DFT results

Crystal & System & Method & Remark & Result \\
\hline
amorphous SiO2 with 4.1 OH per nm² & reaction O-H* + SiMe2(NMe2)2 → O-SiMe2(NMe2)* + HNMe2 (first ligand exchange), 1.45 nm² cell & ωB97M-V//r2SCAN+rVV10 & r2SCAN+rVV10 missed its lab check on barriers; a higher saddle may lie on the way; one patch of a glass that a learned potential made; other bonds change too; the saddle covers only a later part of the step; the saddle covers only part of the step & backward barrier from the adsorbed products 1.10 eV \\
F-terminated Si(100)-(2×1) (one F per dimer atom) & etch step (*Si)2(*SiF)SiF + Cl2(g) → (*Si)2SiClF + *SiClF (Cl2 breaking the Si-Si dimer bond), 1.18 nm² cell & r2SCAN+rVV10 & this method missed its lab check on barriers; a lower path may exist; for an etchant aimed at that atom, though a free one may go elsewhere; the molecule's second half may instead land elsewhere or escape & reverse activation energy 3.92 eV \\